silicon (100)-(2×1) with a single hydrogen on each dimer atom, etch step (*Si)2(*SiH)SiF + HF(g) + HF(g) → (*Si)2SiF2 + *SiH2 + HF(g) (HF breaking the Si-Si dimer bond, with a second HF as the proton's relay), cell area 1.18 nm² / ωB97M-V//r2SCAN+rVV10 with a CCSD(T) cluster correction (remark: not checked against measurements) / combined adsorption energy of the two reactant molecules before reaction (negative = exothermic): -0.62 eV
SiO2 (amorphous), one H2 molecule, bottleneck geometry for a single cell: centre to nearest atom of the empty glass 2.25 Å, ring composition 9 Si and 9 O, shortest guest–glass separation H···O 2.18 Å / PBE0-D3(BJ) on r2SCAN+rVV10 geometries (remark: not checked against measurements; a learned potential made the glass) / energy barrier for permeation from the gas phase to the highest saddle point on the most favourable path through the glass: 0.28 eV / migration energy Em (deepest site to the peak of the lowest-barrier path across the glass): 0.41 eV
iPrOH adsorbed on Ru(0001), with a full layer of H in fcc hollows, not dissociated, surface concentration 0.99E14 cm-2 / r2SCAN+rVV10 / E_def,surf: 0.02 eV / adsorbate deformation energy: 0.00 eV / interaction energy of the deformed adsorbate and surface: -0.45 eV / nonlocal correlation contribution to the adsorption energy (dispersion): -0.30 eV
amorphous InGaZnO4 (cooled at 3 K/ps), O atom (bonded to 1 In and 1 Ga at 1.78 to 2.04 Å), defect-free, quenched sample 8 / r²SCAN (remark: such values missed their lab check; a learned potential made the glass) / NQCC C_Q for ¹⁷O: -4.27 MHz / EFG asymmetry parameter η: 0.89
bare molybdenum(110), trichloro(cyclopentadienyl)hafnium adsorbed, supercell area of 1.12 nm² / optB88-vdW//r2SCAN+rVV10 (remark: not checked against measurements; the adsorbed molecule has a nearly broken bond) / molecular adsorption energy (negative if bound): -2.82 eV
[AlF(N(CH3)2)3] adsorbed on RuAl(100) terminated by a layer of Al atoms / rev-vdW-DF2 / nearest-neighbour distance from adsorbate Al to surface Al: 2.99 Å / d(N_ads–Al_surf), shortest: 2.07 Å / maximum Al-N bond length within the adsorbate: 1.99 Å / maximum C-N bond length within the adsorbate: 1.49 Å / d(Al–F) in the adsorbate: 1.70 Å
the gas-phase dissociation Hf(MeCp)2Me(OMe) → Hf(MeCp)2Me + OCH3 / B2GP-PLYP-D3(BJ)//ωB97X-D3(BJ) (remark: not checked against measurements) / BDE at 0 K: 4.74 eV
bare wurtzite ZnO(10-10), reaction Zn* + 2 HCl(g) + pyridine(g) → Zn vacancy holding 2 H + ZnCl2(py)(g) (py = pyridine) at a top Zn atom (originally bonded to 3 O), 1.34 nm² cell / RPBE//r2SCAN+rVV10 (remark: not checked against measurements) / energy of the overall reaction per atom removed: -2.33 eV
P21/c monoclinic ZrO2 with cation-site Sc (6.25%) and anion-site F (3.12%), fully relaxed Zr30Sc2O62F2 supercell, one special quasi-random structure / GGA-PBEsol (remark: not checked against measurements) / shortest pseudocubic lattice parameter: 5.132 Å / second-longest pseudocubic lattice parameter: 5.200 Å / longest pseudocubic lattice constant: 5.300 Å
Mo-site Re in free-standing 2H-MoS2 single layer / rev-vdW-DF2 / ground-state charge for electron chemical potential at midgap: 1 e
amorphous Al2O3 with 7.2 OH per nm², reaction MoCl5 → MoCl4* + Cl* at a full inhibitor layer of trichloro(propyl)silane (bound by Si(nPr)Cl3 + H* → SiC3H7Cl2* + HCl; 2.7 per nm²), 1.11 nm² cell, gas at 10 Pa / transition-state theory on rev-vdW-DF2//r2SCAN+rVV10 (remark: not checked against measurements; from a constrained structure, not a true saddle; one patch of a glass that a learned potential made; the slab has a lower form; with estimated vibrations) / log10 of the surface reaction rate constant relative to the adsorbed state, k in s⁻¹, T = 400 °C: -1.2
H/Ge(111), reaction Si3H8(g) + H* → SiH3* + Si2H6(g) (exchange with a surface group; the two bonds swap partners) at a surface Ge atom, surface supercell of 1.25 nm² / transition-state theory on RPBE//r2SCAN+rVV10 (remark: not checked against measurements) / base-10 logarithm of the per-site rate (s⁻¹, per free site) of barrier crossing from the gas at 1 Torr and 300 °C: -20.2 / base-10 logarithm of the per-site rate (s⁻¹, per free site) of barrier crossing from the gas at 1 Torr and 400 °C: -16.9 / base-10 logarithm of the per-site rate (s⁻¹, per free site) of barrier crossing from the gas at 1 Torr and 500 °C: -14.5
polar orthorhombic ZrO2 (space group Pca2_1) with 12.5% of the cations replaced by Y and 12.5% by Nb, zero stress, single Zr24Y4Nb4O64 SQS cell, homogeneous polarization switching with polar and spacer layers interchanged / LDA (remark: not checked against measurements) / activation barrier for ferroelectric switching: 26.4 meV per formula unit / ΔE between final and initial polarization states, E_final − E_initial, with dopants kept on their original sites: -4.7 meV per formula unit / Psp (half the switching charge along c): 55.6 μC cm⁻²
clean C54-TiSi2(001), reaction EtOH → C2H5O* + H* (by C-H scission, with further changes of bonds; EtOH = ethanol), A = 1.57 nm², P = 10 Pa / transition-state theory on optB88-vdW//r2SCAN+rVV10 (remark: r2SCAN+rVV10 missed its lab check on sticking probabilities; the slab has a lower form; with estimated vibrations) / log10 of the surface reaction rate constant relative to the adsorbed state, k in s⁻¹, T = 250 °C: 1.5
(0001)-oriented β-Si3N4 with 6.0 OH and 6.0 NH surface species per nm², band of the Si-O stretch of OH bonded to Si (mixed with the antisymmetric Si-N stretch of NH bonded to two Si; motion of the slab's own bonds; 15 modes per cell), simulation cell of 1.5 nm² / GGA-PBEsol / average interatomic distance in the bonds that stretch: 1.638 Å
amorphous In-Ga-Zn oxide (In:Ga:Zn = 2:1:3), O atom (bonded to 2 In and 2 Zn; 2.32 Å from the defect) at interstitial H (charge -1; as a hydroxyl; nearest metals Zn at 2.4 Å, Zn at 2.6 Å, In at 2.7 Å, In at 2.7 Å and Zn at 2.8 Å) / HSE06 on r2SCAN geometries (remark: such values missed their lab check; a learned potential made the glass; it may ionize in a larger cell; metals trap two of the electrons, and in HSE06 such forms are almost never as stable as charge +1; includes a lasting rearrangement of the glass) / NQCC C_Q for ¹⁷O: 2.75 MHz
hydroxylated m-HfO2(001) surface at a bridging OH coverage of 7.6 nm⁻², band of the bend of OH bonded to two Hf (mixed with the bend of OH bonded to three Hf; the 4th highest in wavenumber of 5 such; one mode per cell) at the reacting site after the step O-H* + HfCl4 → O-HfCl3* + HCl, simulation cell of 1.1 nm² / GGA-PBEsol (remark: such values missed their lab check in r2SCAN+rVV10; the product may have lower forms; less sure, as it couples to atoms that were held) / harmonic vibrational frequency: 647 1/cm
Al(CH3)3* → Al(CH3)2* + CH3* on the Al/Sc-terminated Al3Sc(111) surface with 16.4 preadsorbed Al atoms/nm², A = 1.16 nm² / harmonic transition-state theory on r2SCAN+rVV10//rev-vdW-DF2 (remark: the same calculation in rev-vdW-DF2 missed its lab check on clean surfaces' barriers; the surface itself rearranges; only an estimate, as no saddle converged) / log10 of the reactive sticking probability at 300 °C: 0.0
the reaction Ru(tmm)(CO)3* → Ru(CH2C(CH)CH2)(CO)3* + H* on Ru/Si-terminated CsCl-type RuSi(110), tmm: trimethylenemethane / RPBE//rev-vdW-DF2 (remark: the barrier may be too low, as DFT didn't follow the whole path; the reactant is unbound in this method, so this means little) / Ea from the adsorbed reactant: 1.24 eV
O vacancy near the a-HfO2/monolayer-WSe2 interface, within a-HfO2, 2.0 Å beyond interface 2, first shell of 3 Hf / r2SCAN+rVV10 (remark: one site in one model; shallow levels aren't counted; the defect moves or rebonds away from this site; a lower structure may be missing) / energetically favoured charge state with the Fermi level at the valence-band maximum of single-layer WSe2: 2 e / net charge of the most stable defect state when the Fermi level is aligned with the CBM of the WSe2 monolayer: 0.00 e
hole-induced peroxide defect in amorphous Ga2O3 (self-trapped holes, net charge +2), within a few Å of an O site at EV, initial d(O–Ga) = 1.84, 1.92, 2.11 Å / HISS (remark: a learned potential made the glass; not checked against measurements, and a related check on crystals missed; a single hole may be bound too weakly; one site in one model; a lower form of another sort isn't counted) / defect correlation energy U_eff: -1.13 eV
surface reaction CH3CCHCCH3_ads → CH3CCHCCH2_ads + H_ads on RhAl(110), Al/Rh termination / r2SCAN+rVV10//rev-vdW-DF2 (remark: the same calculation in rev-vdW-DF2 missed its lab check) / Ea from the adsorbed reactant: 0.20 eV
gas-phase electron-impact ion-pair formation C2F2 + e⁻ → CF⁺ + CF⁻ + e⁻, parent molecule: difluoroacetylene / ωB97M-V//ωB97X-D3(BJ) (remark: not checked against measurements) / thermochemical threshold at 0 K: 13.52 eV
aluminum antimonide (F-43m), 1/2⟨110⟩{001} edge dislocation, Burgers vector 1/2⟨110⟩, line along ⟨110⟩, glide plane (001), core structure: 5/7 ring, dipole array with cores 22 Å apart / r²SCAN (remark: the same calculation in HSE06 missed its lab check; the crystal between the cell's cores is strongly sheared) / highest occupied level relative to the bulk VBM, over both cores (bulk band gap 1.52 eV): 0.34 eV / lowest unoccupied level relative to the bulk VBM (over both cores, bulk band gap 1.52 eV): 0.95 eV
Y–Lu pair (neutral atoms, isolated), lowest electronic state found, classical scattering, repulsive part of the potential, Y projectile on a stationary Lu target, lab-frame energy / scalar-relativistic r2SCAN (remark: not checked against measurements) / nuclear stopping cross section at 151 eV: 334 eV Å² / nuclear stopping cross section at 452 eV: 644 eV Å² / nuclear stopping cross section at 1508 eV: 1220 eV Å² / nuclear stopping cross section at 4524 eV: 2040 eV Å²
gallium arsenide, Zn interstitial / r2SCAN with HSE06 band edges (remark: a lower state may be missing; spin-orbit coupling matters here, and is left out) / (+2/+1) defect level above the top of the valence band: 0.84 eV / (+2/+1) defect level below the bottom of the conduction band: 0.51 eV / (+1/0) defect level above the top of the valence band: 1.10 eV / (+1/0) defect level below the bottom of the conduction band: 0.26 eV
CH2CO* → CH2* + CO* step on Si-terminated RhSi(011), MnP prototype, with b < a < c / rev-vdW-DF2 / stretched C–C distance of the dissociating bond in the transition state: 1.77 Å / abs(ν_imag) at the TS, rigid slab: 231 1/cm / q_ads(TS), net Bader charge: -0.73 e / ΔE_ZPE‡ for the forward reaction: -0.05 eV
CH2C(O)O + O → CHC(O)O + OH reaction with all species adsorbed on Rh(111) / r2SCAN+rVV10//rev-vdW-DF2 (remark: not checked against measurements; the slab's lower magnetic state isn't used) / reaction energy with each species adsorbed separately: 0.63 eV
IrCl(CO)3* dissociation into IrCl(CO)2* and CO* on Ir(111) / harmonic transition-state theory on optB88-vdW//rev-vdW-DF2 (remark: the same calculation in rev-vdW-DF2 missed its lab check on barriers; it probably has a faster way to split) / log10(kf/s⁻¹) at 200 °C: 12.4 / log10(kf/s⁻¹) at 300 °C: 12.4 / log10(kf/s⁻¹) at 400 °C: 12.4 / log10 of the site-normalized backward rate constant in s⁻¹ at unit coverages, 300 °C: 6.9 / log10 of the reactive sticking probability at 300 °C: 0.0
hydroxylated monoclinic ZrO2 (-111) surface with a bridging OH density of 4.5 nm⁻², pyridine adsorbed, supercell area of 1.33 nm² / r2SCAN+rVV10 (remark: not checked against measurements; includes a rearrangement of the surface) / molecular adsorption energy (negative if bound): -1.25 eV
amorphous In-Ga-Zn oxide (In:Ga:Zn = 5:1:3), Zn atom (bonded to 4 O; to 5 O without the defect; 2.56 Å from the defect) at an O vacancy (charge 0; the missing O was bonded to 2 In and 2 Zn; nearest metals In at 1.4 Å, Zn at 1.8 Å, Zn at 2.6 Å, In at 2.6 Å and Zn at 3.1 Å) / r²SCAN (remark: such values missed their lab check; a learned potential made the glass) / C_Q(⁶⁷Zn): 36.1 MHz / EFG asymmetry parameter η: 0.30
tetragonal P42/nmc phase of Hf0.5Zr0.5O2 with Gd (12.5% of cation sites) and Si (6.25% of cation sites), charge-balanced by vacancies on 3.12% of the O sublattice, fully relaxed Hf13Zr13Gd4Si2O62 supercell, one special quasi-random structure / GGA-PBEsol (remark: the same calculation in r2SCAN+rVV10 missed its lab check; a more distorted form of the stress-free polar phase is lower; the tetragonal cell is distorted, and is tetragonal only on average) / energy above the polar orthorhombic phase (Pca2_1): -55.0 meV per formula unit